Calculated properties

Cu4Ag2GaSn in Amm2 by r2SCAN meta-GGA -> E_form 0.05 eV per atom
LiC in Immm, (010) surface, 12.0 Å film by DFT (PBE) -> calculated bandgap 2.71 eV
Y2ScAl5N8 in P1 by DFT-LDA -> E_mix (ref. YSc3N4 and YAl3N4, both C2/m) 46.44 meV per atom
GeSiCSn in P3m1, neutral Sn vacancy, 36-atom cell by DFT-LDA -> DOS near E_F (about ±0.4 eV) 0.197 states/eV per atom
ScFe2 in Fd-3m, Zr(Sc), on 1 of 8 sublattice sites by SevenNet-0 (machine-learned potential) -> substitution energy E_sub -0.05 eV
ZrB2, (11-20) film, about 9 Å thick, with Hf for the outermost Zr by PW91 -> vacuum work function 4.28 eV
Zr2Br3Cl5 in P1 by HSE06@PBE -> calculated bandgap 4.52 eV
GeSi5C2 in Pmm2, neutral V(Si) (site 5 of 5), simulation box of 32 atoms by GFN1-xTB (tight binding) -> DOS near E_F (about ±0.4 eV) 0.260 states/eV per atom
PZT 50/50 in Pmm2, neutral V(O) (next to 2 Zr), vs. pure elements, 30 atoms/cell by DFT (PBE) (remark: doubtful: it includes the strain energy of another functional's geometry) -> defect formation enthalpy ΔH_f 4.94 eV
ScTaO4 in I-4m2, (100) surface, 3.9 Å film by DFT (PBEsol) -> ionisation energy 7.36 eV
TaMoSe4 in P-6m2, As(Se) (next to 3 Mo), on 1 of 16 sublattice sites by optB88-vdW (remark: doubtful: it includes the strain energy of another functional's geometry) -> substitution energy E_sub 1.36 eV
body-centered tetragonal lithium boron nitride, O(N), on 1 of 8 sublattice sites by RPBE (remark: doubtful) -> total spin moment m_s of the cell 1 Bohr magnetons